Computed values

Task: estimate the r2SCAN result for intermetallic HfFe₄Ir in F4̄3m.
Answer: closest Fe–Fe contact distance 2.42 Å, nearest-neighbour bond length d(Fe–Ir) 2.84 Å and nearest-neighbour bond length d(Hf–Fe) 2.85 Å

Task: estimate the r2SCAN result for intermetallic HfZr₁₄Ta in Amm2.
Answer: nearest-neighbour bond length d(Zr–Ta) 2.95 Å, closest Zr–Zr contact distance 3.05 Å and nearest-neighbour bond length d(Hf–Zr) 3.10 Å

Q: What does r2SCAN give for intermetallic CoGaSn in F4̄3m?
A: The nearest-neighbour bond length d(Co–Ga) is 2.54 Å and the nearest-neighbour bond length d(Co–Sn) is 2.54 Å.

Task: estimate the r2SCAN+rVV10 result for the thallium neptunium tin selenide Tl₃NpSn₂Se₆ in C2/m.
Answer: nearest-neighbour bond length d(Np–Se) 2.82 Å, nearest-neighbour bond length d(Sn–Se) 2.92 Å and nearest-neighbour bond length d(Tl–Se) 3.24 Å

Task: estimate the r2SCAN+rVV10 result for C₇H₈KNO₃ in P2₁/c.
Answer: nearest-neighbour bond length d(O–H) 0.97 Å, nearest-neighbour bond length d(N–H) 1.01 Å, nearest-neighbour bond length d(C–H) 1.08 Å, nearest-neighbour bond length d(C–O) 1.26 Å, nearest-neighbour bond length d(C–N) 1.38 Å and closest C–C contact distance 1.39 Å

Q: What does r2SCAN give for the praseodymium europium aluminum oxide Pr₃EuAl₄O₁₂ in C2?
A: The nearest-neighbour bond length d(Al–O) is 1.89 Å, the nearest-neighbour bond length d(Eu–O) is 2.37 Å and the nearest-neighbour bond length d(Pr–O) is 2.41 Å.

Task: estimate the r2SCAN result for intermetallic Sc₄Ag₂ZnIn in R3̄m.
Answer: nearest-neighbour bond length d(Sc–Zn) 2.86 Å, nearest-neighbour bond length d(Sc–Ag) 2.91 Å and nearest-neighbour bond length d(Sc–In) 3.02 Å

Q: What does r2SCAN give for GeLaSi in Imma?
A: The nearest-neighbour bond length d(Ge–Si) is 2.41 Å, the closest Si–Si contact distance is 2.41 Å and the nearest-neighbour bond length d(La–Si) is 3.19 Å.

Task: estimate the r2SCAN result for the rubidium calcium niobium oxide RbCa₂Nb₃O₁₀ in P4/mmm.
Answer: nearest-neighbour bond length d(Nb–O) 1.77 Å, nearest-neighbour bond length d(Ca–O) 2.51 Å and nearest-neighbour bond length d(Rb–O) 3.15 Å

Task: estimate the r2SCAN+rVV10 result for Ga₂SSeTe in Cc.
Answer: nearest-neighbour bond length d(Ga–S) 2.35 Å, nearest-neighbour bond length d(Ga–Se) 2.44 Å and nearest-neighbour bond length d(Ga–Te) 2.52 Å

Q: What does r2SCAN give for the copper phosphide Cu₁₃P₂ in P1̄?
A: The nearest-neighbour bond length d(Cu–P) is 2.24 Å and the closest Cu–Cu contact distance is 2.41 Å.

Q: What does r2SCAN give for Cl₂LiO₂V in P2₁?
A: The nearest-neighbour bond length d(V–O) is 1.58 Å, the nearest-neighbour bond length d(Li–O) is 1.99 Å and the nearest-neighbour bond length d(V–Cl) is 2.32 Å.

Q: What does r2SCAN give for Al₂CdGeO₆ in C2/c?
A: The nearest-neighbour bond length d(Ge–O) is 1.74 Å, the nearest-neighbour bond length d(Al–O) is 1.77 Å and the nearest-neighbour bond length d(Cd–O) is 2.29 Å.

Task: estimate the r2SCAN result for intermetallic MgTiZn₂ in P4/mmm.
Answer: nearest-neighbour bond length d(Ti–Zn) 2.77 Å and nearest-neighbour bond length d(Mg–Zn) 2.81 Å

Q: What does r2SCAN give for intermetallic Ca₄PdPt₂Ag in R3̄m?
A: The nearest-neighbour bond length d(Ca–Pd) is 2.98 Å, the nearest-neighbour bond length d(Ca–Pt) is 3.01 Å and the nearest-neighbour bond length d(Ca–Ag) is 3.07 Å.

Q: What does r2SCAN give for the silver titanium sulfide AgTi₃S₆ in R3̄?
A: The nearest-neighbour bond length d(Ti–S) is 2.42 Å and the nearest-neighbour bond length d(Ag–S) is 2.68 Å.

Q: What does r2SCAN give for the gallium vanadium oxide GaVO₄ in Pnc2?
A: The nearest-neighbour bond length d(V–O) is 1.71 Å and the nearest-neighbour bond length d(Ga–O) is 1.95 Å.

Task: estimate the r2SCAN+rVV10 result for TlPbInCl6 in P312.
Answer: nearest-neighbour bond length d(In–Cl) 2.53 Å, nearest-neighbour bond length d(Pb–Cl) 2.89 Å and nearest-neighbour bond length d(Tl–Cl) 3.16 Å

Q: What does r2SCAN+rVV10 give for the barium copper antimonide BaCu₂Sb₃ in I4/mmm?
A: The nearest-neighbour bond length d(Cu–Sb) is 2.59 Å and the nearest-neighbour bond length d(Ba–Cu) is 3.42 Å.

Q: What does r2SCAN give for Hf3CuBi in C2/m?
A: The closest Cu–Cu contact distance is 2.44 Å, the nearest-neighbour bond length d(Hf–Cu) is 2.61 Å and the nearest-neighbour bond length d(Hf–Bi) is 2.92 Å.

Task: estimate the r2SCAN+rVV10 result for CsCdCmSe₃ in Cmcm.
Answer: nearest-neighbour bond length d(Cd–Se) 2.60 Å, dNN(Cm–Se) 2.95 Å and nearest-neighbour bond length d(Cs–Se) 3.60 Å

Task: estimate the r2SCAN result for Y5Cu2In in I4/mcm.
Answer: closest Cu–Cu contact distance 2.80 Å, nearest-neighbour bond length d(Y–Cu) 2.92 Å and nearest-neighbour bond length d(Y–In) 3.30 Å

Task: estimate the r2SCAN result for the silver iridium oxide Ag₄Ir₆O₁₉ in Imm2.
Answer: nearest-neighbour bond length d(Ir–O) 1.87 Å and nearest-neighbour bond length d(Ag–O) 2.08 Å

Task: estimate the r2SCAN+rVV10 result for CdSb2O4 in C2/m.
Answer: nearest-neighbour bond length d(Sb–O) 1.93 Å and nearest-neighbour bond length d(Cd–O) 2.21 Å

Q: What does r2SCAN+rVV10 give for the potassium bismuth cadmium chloride KBiCdCl₆ in P3̄1c?
A: The nearest-neighbour bond length d(Cd–Cl) is 2.63 Å, the nearest-neighbour bond length d(Bi–Cl) is 2.72 Å and the nearest-neighbour bond length d(K–Cl) is 3.09 Å.

Q: What does r2SCAN give for Hf3Pt2CuZn3 in P-62m?
A: The nearest-neighbour bond length d(Cu–Zn) is 2.48 Å, the nearest-neighbour bond length d(Pt–Zn) is 2.71 Å and the nearest-neighbour bond length d(Hf–Pt) is 2.76 Å.

Task: estimate the r2SCAN result for CsO₃P in P2₁/c.
Answer: nearest-neighbour bond length d(P–O) 1.49 Å and nearest-neighbour bond length d(Cs–O) 3.08 Å

Q: What does r2SCAN+U give for the cerium actinium nickel oxide CeAc₂NiO₆ in C2/m?
A: The nearest-neighbour bond length d(Ni–O) is 2.07 Å, the nearest-neighbour bond length d(Ce–O) is 2.22 Å and the nearest-neighbour bond length d(Ac–O) is 2.50 Å.

Q: What does r2SCAN give for ZnSc2(SeO3)4 in Pc?
A: The nearest-neighbour bond length d(Se–O) is 1.66 Å, the nearest-neighbour bond length d(Zn–O) is 1.99 Å and the nearest-neighbour bond length d(Sc–O) is 2.02 Å.

Q: What does r2SCAN+U give for the thallium nickel indium fluoride Tl₂NiInF₆ in Fm3̄m?
A: The nearest-neighbour bond length d(Ni–F) is 2.02 Å, the nearest-neighbour bond length d(In–F) is 2.26 Å and the nearest-neighbour bond length d(Tl–F) is 3.03 Å.

Task: estimate the r2SCAN result for Mn4Se5S in C2/m.
Answer: nearest-neighbour bond length d(Mn–Se) 2.48 Å and nearest-neighbour bond length d(Mn–S) 2.60 Å

Q: What does r2SCAN give for AsLa₂P₃Pd₄ in P4̄m2?
A: The nearest-neighbour bond length d(Pd–P) is 2.40 Å, the nearest-neighbour bond length d(Pd–As) is 2.48 Å and the nearest-neighbour bond length d(La–Pd) is 3.25 Å.